Computed values

| crystal | space group | system | functional | formation energy [eV atom⁻¹] |
|---|---|---|---|---|
| ordered BaZr0.5Ti0.5O3 | P4/mmm | - | r2SCANh | -3.51 |
| Pd5Mn2Ge | P4/mmm | - | DFT-PBE | -0.31 |
| LiCa2OsO6 | P21/c | - | DFT (r2SCAN) | -2.23 |
| AlMnAu2 | P4/mmm | - | DFT (r2SCAN) | -0.34 |
| SnNi2Zr2 | P4/mbm | treated as non-magnetic | DFT (r2SCAN) | -0.59 |
| Ni3I2O12 | P-3 | - | r2SCAN+U | -0.52 |
| AlSbO4 | P21212 | - | DFT-PBE | -2.00 |
| InLu | P4/mmm | - | DFT (r2SCAN) | -0.50 |
| AgCaSeF | P4/nmm | - | DFT (r2SCAN) | -2.20 |
| YGe3 | Cmmm | - | DFT (r2SCAN) | -0.47 |
| GaCo3 | Pm-3m | - | DFT (r2SCAN) | 0.01 |
| BiTl3Cl6 | P42/m | - | r2SCAN+rVV10 | -1.25 |